With a switching path (energies and Berry phases in r2SCAN+rVV10), we obtain for γ-AlO(OH) in Cmc2_1, #36 an ideal switching field of 44.0 MV/cm.